Computed values

Task: estimate the DFT (r2SCAN) result for CoPd4SbSc3Te3 (space group #160).
Answer: density ρ 7.21 g cm⁻³, energy relative to competing phases 187 meV per atom, E_coh 4.34 eV atom⁻¹ and DOS at E_F 0.19 per eV per atom

Task: estimate the r2SCAN+U result for Cu2NiO3 (space group #2).
Answer: density ρ 6.51 g cm⁻³ and energy relative to competing phases 37 meV per atom

Task: estimate the DFT (r2SCAN) result for Mn3O4Zn (space group #121).
Answer: density ρ 4.85 g cm⁻³, energy relative to competing phases 20 meV per atom and E_coh 4.64 eV atom⁻¹

Q: What does r2SCAN+rVV10 give for Se7Sn (space group #1)?
A: The density ρ is 5.13 g cm⁻³, the energy relative to competing phases is 38 meV per atom, the E_coh is 2.93 eV atom⁻¹ and the DOS at E_F is 0.04 per eV per atom.

Task: estimate the DFT (r2SCAN) result for Y4ZrSi (space group Pbcm).
Answer: density ρ 4.66 g cm⁻³, energy relative to competing phases 41 meV per atom, E_coh 4.81 eV atom⁻¹ and DOS at E_F 0.78 per eV per atom

Q: What does DFT (r2SCAN) give for AlCu2GaS4 (space group #82)?
A: The density ρ is 3.96 g cm⁻³, the energy relative to competing phases is 1 meV per atom and the E_coh is 4.09 eV atom⁻¹.

Task: estimate the r2SCAN+rVV10 result for GeNbO5Sb (space group #14).
Answer: density ρ 5.43 g cm⁻³, energy relative to competing phases 76 meV per atom and E_coh 5.56 eV atom⁻¹

Task: estimate the DFT (r2SCAN) result for Cu8Bi (space group I4/mmm).
Answer: density ρ 9.99 g cm⁻³, energy relative to competing phases 158 meV per atom, E_coh 3.56 eV atom⁻¹ and DOS at E_F 0.32 per eV per atom

Task: estimate the r2SCAN+rVV10 result for wurtzite-derived orthorhombic zinc tin nitride (space group #33).
Answer: density ρ 6.59 g cm⁻³, energy relative to competing phases -107 meV per atom and E_coh 3.84 eV atom⁻¹

Task: estimate the r2SCAN+rVV10 result for AgBi3 (space group #62).
Answer: density ρ 10.73 g cm⁻³, energy relative to competing phases 158 meV per atom, E_coh 2.54 eV atom⁻¹ and DOS at E_F 0.43 per eV per atom

Task: estimate the r2SCAN+rVV10 result for As2Ba4Te (space group #81).
Answer: density ρ 5.35 g cm⁻³, energy relative to competing phases -41 meV per atom and E_coh 4.12 eV atom⁻¹

Task: estimate the DFT (r2SCAN) result for Sr3P2 (space group Pnma) (no spin).
Answer: density ρ 3.57 g cm⁻³ and E_coh 3.70 eV atom⁻¹
Measurements on Sr3P2 (phase not stated) find a density of 2.68 g/cm³.

Q: What does r2SCAN+rVV10 give for O5SnW (space group #14)?
A: The density ρ is 7.75 g cm⁻³, the energy relative to competing phases is 45 meV per atom and the E_coh is 5.85 eV atom⁻¹.

Task: estimate the r2SCAN+rVV10 result for Bi4O2(SO4)S3 (space group P-1).
Answer: density ρ 7.07 g cm⁻³, energy relative to competing phases 33 meV per atom and E_coh 3.95 eV atom⁻¹

Task: estimate the DFT (r2SCAN) result for Nb3Se4Te2Ti (space group #20).
Answer: density ρ 6.69 g cm⁻³, energy relative to competing phases 21 meV per atom, E_coh 4.83 eV atom⁻¹ and DOS at E_F 0.10 per eV per atom

Q: What does DFT (r2SCAN) give for BCr2Ge (space group #194)?
A: The density ρ is 6.70 g cm⁻³, the energy relative to competing phases is 248 meV per atom, the E_coh is 4.23 eV atom⁻¹ and the DOS at E_F is 0.49 per eV per atom.